{"formula": "SiH4 (silicon tetrahydride)", "sg": "C2/c", "case": "pressurized to 4 GPa", "xc": "r²SCAN0", "onset of strong absorption (10 per μm) [eV]": 8.500, "extinction coefficient at 589 nm": 0.000, "extinction coefficient at 193 nm": 0.000}
{"formula": "Cu5Ru", "sg": "P4/mmm", "xc": "PET-OMAD-S (machine-learned potential)", "bulk modulus [GPa]": 173}
{"formula": "β-bismuth iron oxide", "case": "pressurized to 6 GPa", "xc": "DFT-PBEsol", "remark": "not the ground state", "density of states within about 0.4 eV of the Fermi level [states/eV per atom]": 0.641, "spin polarisation near the Fermi level [%]": -59.24, "largest spin moment on one atom [μB]": 2.538, "experimental value": "BiFeO3 (perovskite, R3c) at ambient pressure: ordered moment = 3.7 μB (for Fe, neutron diffraction)"}
{"formula": "NiPtCo4", "sg": "P-6m2", "xc": "DFT (LDA)", "density of states within about 0.2 eV of the Fermi level [states/eV per atom]": 0.819, "spin polarisation near the Fermi level [%]": -59.60, "largest spin moment on one atom [μB]": 1.796}
{"formula": "SrGe3Te4", "sg": "Pm", "case": "on the lattice of BaGe3Te4", "xc": "SCAN0", "calculated band gap [eV]": 1.67}
{"formula": "ordered Mg0.5Zn0.5LaAl", "sg": "Immm", "xc": "DFT-r2SCAN", "elastic Debye temperature [K]": 253.5}
{"formula": "CdPbMg2O4", "sg": "Pmm2", "xc": "DFT-r2SCAN", "calculated smallest direct gap [eV]": 1.940}
{"formula": "TaTiO4", "sg": "Cmc2_1", "xc": "DFT-r2SCAN", "largest spin moment on one atom [μB]": 0.893}
{"formula": "LaScO2Se", "sg": "Cmcm", "case": "+2.4% uniaxial strain along [100]", "xc": "DFT-r2SCAN", "energy relative to the unstrained cell [meV/atom]": 4.286, "uniaxial stress, positive in tension [GPa]": 3.306}
{"formula": "PI5 (phosphorus(V) iodide)", "sg": "P4/nmm", "xc": "HSE06+D3(BJ)", "remark": "doubtful: it includes the strain energy of another functional's geometry", "formation energy [eV per atom]": -0.22}
{"formula": "ordered Rb0.5Li0.5HBrCl", "sg": "C2", "xc": "TASK", "calculated band gap [eV]": 7.44}
{"formula": "Al4RuCo4Ni", "sg": "P4/mmm", "xc": "DFT-PBEsol", "formation energy [eV per atom]": -0.44}
{"formula": "In3LaMg4", "sg": "P4/mmm", "xc": "optB86b-vdW", "formation energy [eV per atom]": -0.24}
{"formula": "Al4RuIr5Ta2", "sg": "I4/mmm", "xc": "DFT-r2SCAN", "density [g/cm³]": 14.98, "mean distance to the nearest neighbour [Å]": 2.612, "lattice constant a [Å]": 4.129, "lattice constant c [Å]": 19.93, "mean distance from the Al site to its 13 nearest neighbours [Å]": 2.718}
{"formula": "InAu2Co", "sg": "Pmmm", "xc": "DFT (LDA)", "volume [Å³ per atom]": 15.5}
{"formula": "Al5Pd3", "sg": "Pmmm", "xc": "DFT-HSE06", "calculated band gap [eV]": 0.00}